Compound	Space group	Theory	Cell length a [Å]	Unit cell dimension c [Å]	Mass density [g/cm^3]	Average nearest-neighbor distance [Å]
Ca3SbPO8	R3m	GGA-PBEsol	5.582	18.71	3.957	1.837